BaAsH (space group P2_1/m)
functional: PBEsol+SOC
Debye characteristic temperature from elastic data: 220.9 K

RhAsSe (space group Pca2_1)
functional: DFT-PBEsol
Debye characteristic temperature from elastic data: 420.8 K

BaAgAl2Si (space group Imm2)
functional: DFT-PBEsol
Debye characteristic temperature from elastic data: 351.9 K

Nb3W (space group Fm-3m)
functional: DFT-PBEsol
Debye characteristic temperature from elastic data: 264.4 K

Al3GaS3Se3 (space group R3)
functional: DFT-r2SCAN
Debye characteristic temperature from elastic data: 409.3 K

MgAgSn2 (space group P4/mmm)
functional: DFT-PBEsol
Debye characteristic temperature from elastic data: 161.6 K

HfSn3O8 (space group C2/m)
functional: DFT-r2SCAN
Debye characteristic temperature from elastic data: 529.7 K

CaCu2SiS4 (space group I-42m)
functional: DFT-PBEsol
Debye characteristic temperature from elastic data: 269.9 K

SrZrP2O8 (space group P-3)
functional: HISS+SOC
Debye characteristic temperature from elastic data: 476.0 K

MgPb2SnS4 (space group P2/m)
functional: DFT-PBEsol
Debye characteristic temperature from elastic data: 264.9 K

Sn3HgS4 (space group Cmmm)
functional: DFT-r2SCAN
Debye characteristic temperature from elastic data: 209.6 K

In4Ga2P3Sb3 (space group Pmm2)
functional: PET-MAD-S 1.6 (machine-learned potential)
Debye characteristic temperature from elastic data: 252.9 K